Computed values

1. gaseous NFBr2, name: dibromofluoroamine: ωB97M-V//ωB97X-D3(BJ) energy of the optimised cation relative to the vertically ionised molecule -0.76 eV, change in the anion's energy on relaxing from the neutral's geometry (the anion is much stretched) -1.28 eV
2. gaseous NHCl2, name: dichloroamine: ωB97M-V//ωB97X-D3(BJ) energy of the optimised cation relative to the vertically ionised molecule -0.85 eV
3. gaseous AuMe(N2), name: (dinitrogen)(methyl)gold: ωB97M-V//ωB97X-D3(BJ) energy of the optimised cation relative to the vertically ionised molecule -0.13 eV
4. gaseous SnS, name: tin monosulfide: ωB97M-V//ωB97X-D3(BJ) energy of the optimised cation relative to the vertically ionised molecule -0.29 eV, negative-ion energy change on relaxing from the neutral's geometry -0.12 eV